Computed values

We ran r²SCAN on a Ga atom (bonded to 4 O at 1.79 to 1.91 Å) in a-InGaZnO (In:Ga:Zn = 2:1:2) (undefected host, quenched structure no. 3) (remark: such values missed their lab check; a learned potential made the glass) and found that its quadrupole interaction constant C_Q of the ⁷¹Ga nucleus is -25.1 MHz and its electric field gradient asymmetry parameter is 0.53.
When the reactant complex of the gas-phase oxygen transfer WO3 + CO → WO2 + CO2 (total electron spin 0) is calculated with r2SCAN-D4//ωB97X-D3(BJ) (remark: not checked against measurements), the enthalpy minus the summed enthalpies of the isolated reactants, all at 298 K is -144.6 kJ mol⁻¹.
We ran PBE0-D3(BJ) on the gas-phase reaction Bi(NH2)3 → Bi(NH2)2 + NH2 and found that its length of the Bi-N bond to the dissociating ligand before dissociation is 2.132 angstrom, its total Wiberg-Mayer bond order to the leaving ligand is 0.87, its k_rel (relaxed force constant) of the bond undergoing dissociation is 219 N/m, its total Bader charge of the departing ligand in the reactant complex is -0.48 e and its non-ZPE-corrected dissociation energy to fragments in their unrelaxed geometries is 267 kJ mol⁻¹.
When interstitial N at the (112)[1-10] symmetric tilt grain boundary in θ-CuAl2 (Γ = 1/0.83 atoms/nm²) is calculated with r²SCAN (remark: not checked against measurements), the segregation energy for the energetically preferred site, interstitial solute in bulk CuAl2 as reference (negative = stable segregation) is 0.06 eV.
When CsCl-type NiAl with a smooth, uncontaminated (110) surface (lateral cell area of 93 Å²) is calculated with r2SCAN + Boltzmann transport (remark: this method missed its lab check on pure metals), the degree of diffuse electron scattering, 1 - p (0 when purely specular) is 0.204, the surface-scattering contribution to the resistivity–thickness product per surface, thick-film limit, averaged over current directions is 2.83 μΩ cm nm, the surface-scattering contribution to the resistivity–thickness product per surface, thick-film limit, current along [001] is 2.68 μΩ cm nm, the surface-scattering contribution to the resistivity–thickness product per surface, thick-film limit, current along [1-10] is 2.97 μΩ cm nm, the pre-relaxation diffuseness 1 - p of electron scattering (0 if perfectly specular) is 0.176 and the dρ/d(1/t) per surface in the thick-film limit for specularity parameter p = 0 is 13.84 μΩ cm nm.
When an O atom (bonded to 1 In, 1 Ga and 1 Zn at 1.82 to 2.11 Å) in amorphous In-Ga-Zn oxide (In:Ga:Zn = 4:2:3) (defect-free, quenched sample 6) is calculated with HSE06 on r2SCAN geometries (remark: such values missed their lab check; a learned potential made the glass), the nuclear quadrupole coupling constant C_Q of ¹⁷O is 4.63 MHz.
We ran DLPNO-CCSD(T)/CBS//B3LYP-D4 plus ωB97M-V/SMD solvation with no outer waters on aqueous complex formation ([Cd(H2O)7]^2+ + HO2^- = [Cd(HO2)(H2O)5]^+ + 2 H2O) (ligand, in any protonation state: peroxide) (remark: the same calculation in ωB97M-V/SMD missed its lab check; the method's mean absolute error on like measurements is 9.5 log units; a structure keeps a stray imaginary mode) and found that its lg K for complex formation at 25 °C is 11.4.
When oxygen interstitial defect in amorphous In-Ga-Zn oxide of metal composition In:Ga:Zn = 1:2:1 (at a site where it rests at charge 0 as a peroxide ion, with O bonded to In at 2.11 Å, Zn at 2.11 Å, and O bonded to Ga at 1.85 Å, In at 2.32 Å, Fermi level at the conduction band minimum, against ½O2) is calculated with HISS (remark: a learned potential made the glass; not checked against measurements, and a related check on crystals missed; one site in one model), the formation energy of the defect in the 0 charge state is 1.20 eV and the formation energy of the defect in the -2 charge state is -2.51 eV.
When Si(CH3)3(OC(CH3)(CHC(CH3)(O)))* → Si(CH3)2(OC(CH3)(CHC(CH3)(O)))* + CH3* on the Ir(111) surface is calculated with optB88-vdW//rev-vdW-DF2 (remark: not checked against measurements), the ΔE of reaction with adsorbates at infinite separation is -0.72 eV.
We ran r²SCAN on the MnP-type NiSi(010) / 4 atomic planes of bcc Ta(110) / bcc W(110) junction (bottom layer first, near-coincidence cell with 3, 11 and 12 surface unit cells, strain no more than 0.9%, twist angles between neighbouring crystals' close-packed directions θ_1 = 7°, θ_2 = 29°) (remark: an idealized interface; a lower structure may exist) and found that its interlayer separation d (Ta/upper W) is 2.42 angstrom and its minimum interatomic distance d(Ta–W) from the Ta to the upper W is 2.62 angstrom.
We ran r2SCAN on HSE06 geometries on a pair made of carbon replacing oxygen and an oxygen vacancy (C_O–V_O) in HfZrO4 [Pc] (polar orthorhombic phase, Hf and Zr in alternate (001) planes, charge +1, spin 1/2, on the O site with 2 Hf and 2 Zr at a mean 2.19 Å and the O site with 2 Hf and 2 Zr at a mean 2.19 Å, about C1 symmetry, nucleus: O with 2 Hf at 2.04 to 2.13 Å and 1 Zr at 2.14 Å, 2.84 Å from the atom with the most spin) (remark: this charge is never the stable one) and found that its ¹⁷O quadrupolar coupling constant C_Q is 1.36 MHz and its net unpaired spin inside the atomic Voronoi polyhedron is 0.040 electrons.
We ran HISS on a Si dangling bond (backed by three Si) near the interface of Al2O3 on Si(001) (0.5 Å into the Si from interface 2, the lower (001) face of Si against Al2O3, total charge +1, reaction: Si-H + H in a bond of the channel → bare Si + H2) (remark: one path at one site in one model; the same calculation in HSE06 missed its lab check) and found that its E_TS − E_IS is 0.97 eV, its back-reaction barrier, E_b,rev is 0.57 eV and its reaction energy, ΔE is 0.40 eV.
We ran ωB97M(2)//PBE0-D3(BJ) on the gas-phase reaction Si(CH3)3(OC(CF3)(CHC(CF3)(O))) → Si(CH3)3(OC(CF3)(CHCO)) + CF3 (remark: not checked against measurements) and found that its 298 K enthalpy of reaction is 349.4 kJ mol⁻¹.
We ran ωB97X-D3(BJ) on the gas-phase ligand exchange WF6 + Al(CH3)3 → W(CH3)F5 + Al(CH3)2F and found that its length of the reacting W–F bond in the first reactant is 1.84 angstrom, its Mayer bond order in reactant 1 of the W–F bond involved in the reaction is 1.09, its Hirshfeld charge of W in the first reactant is 0.99 e, its r(Al-C) for the reacting bond of reactant 2 is 1.96 angstrom, its BO_Mayer(Al–C) of the reacting bond in reactant 2 is 1.05 and its Hirshfeld atomic charge q(Al) in the second reactant is 0.59 e.
We ran CCSD(T)//PBE0-D3(BJ) on the gas-phase reaction ZrCp2Cl2 + H2O → ZrCpCl2(OH) + CpH (remark: not checked against measurements; the barrier from the reactants' complex may be much higher) and found that its enthalpy of activation at 298 K (one step, relative to separated reactants) is 102.3 kJ mol⁻¹.
When the reaction SiBr3I* → SiBr3* + I* on Si-terminated tetragonal MoSi2(112) is calculated with harmonic transition-state theory on rev-vdW-DF2 (remark: this method missed its lab check on barriers; an adsorbate has partly split), the log10(k_1/s⁻¹), forward step, T = 200 °C is 7.5, the log10(k_1/s⁻¹), forward step, T = 300 °C is 8.4 and the log10(k_1/s⁻¹), forward step, T = 400 °C is 9.0.
We ran B3LYP-D4/C-PCM on the second transition state in the aqueous cleavage of the Si-Si bond of Si(OH)3-SiH3 (a cluster model of silicon) by HF2⁻ (1 further explicit water, etchant at 1 mol/L, associative path; at this point: Si-Si breaks and 3 H transfers) and found that its silicon–silicon separation along the bond to the leaving group is 3.319 angstrom and its imaginary-mode frequency ν_i (magnitude) is 66 1/cm.
We ran transition-state theory on HSE06-D3(BJ)//r2SCAN+rVV10 on the reaction O-H* + BuCHCH2 → O-(BuCHCH2·H)* (BuCHCH2 = 1-hexene) on amorphous Al2O3 surface with an OH density of 7.2 nm⁻² (1.11 nm² supercell, gas pressure 10 Pa) (remark: r2SCAN+rVV10 missed its lab check on sticking probabilities; one patch of a glass that a learned potential made; the product can fall back, so it assumes a further step that takes 1 s; the slab has a lower form) and found that its log10 of the site-normalised net rate (s⁻¹) at 150 °C, parallel reactions not considered is -12.0, its log10 of the site-normalised net rate (s⁻¹) at 250 °C, parallel reactions not considered is -10.1, its log10 of the site-normalised net rate (s⁻¹) at 350 °C, parallel reactions not considered is -8.9 and its log10 of the site-normalised net rate (s⁻¹) at 450 °C, parallel reactions not considered is -9.0.
We ran ωB97M-V//ωB97X-D3(BJ) on the gas-phase dissociative ionization e⁻ + InH2I → InHI⁺ + H + 2 e⁻ (remark: not checked against measurements) and found that its 0 K thermochemical threshold energy is 9.96 eV.
When H2S on hydroxylated m-ZrO2(-111) (2.3 terminal OH, 2.3 bridging OH, 2.3 H2O per nm²) (adsorbed without dissociation, 0.75/nm²) is calculated with r2SCAN+rVV10, the surface preparation energy (distortion to the adsorption geometry) is 0.11 eV, the energy cost of distorting the adsorbate from its free geometry to its adsorbed geometry is 0.00 eV, the interaction energy between the deformed adsorbate and the deformed surface is -0.79 eV, the E_c^nl contribution to E_ads is -0.19 eV, the change in zero-point energy upon adsorption is 0.08 eV and the highest harmonic wavenumber of the adsorbate is 2681 1/cm.
We ran PW6B95-D3(BJ)//ωB97X-D3(BJ) on an intermediate in the homogeneous gas-phase conversion of TaCl5 and N2H4 into Ta(NH2NH)Cl4 and HCl via protolysis (total spin 0, its only reacting bonds being the reactant-side H-N and the product-side Ta-N) (remark: not checked against measurements) and found that its enthalpy minus the summed enthalpies of the isolated reactants, all at 298 K is -20.5 kJ mol⁻¹.
When SiClI adsorbed on Co/Si-terminated CoSi(100) is calculated with rev-vdW-DF2 (remark: this method missed its lab check), the E_f (vs. HCl(g), SiH4(g), HI(g), H2(g)) is -3.16 eV.
When the gas-phase dissociation BH2Ph⁺ → BH2 + Ph⁺ is calculated with ωB97M-V//ωB97X-D3(BJ) (remark: not checked against measurements), the D(0 K) is 4.16 eV.
When the second intermediate in the aqueous cleavage of the Si-O bond of Si(OH)3-OSiH3 (a cluster model of SiO2) by NH2OH (by its O) (3 further explicit waters, etchant at 1 mol/L, associative path; at this point: adduct) is calculated with ωB97M-V/SMD//B3LYP-D4, the WBI of the Si–O bond to the leaving group is 0.39, the IAO atomic charge at the Si centre is 1.87 e and the partial charge on the leaving oxygen from intrinsic atomic orbital analysis is -0.85 e.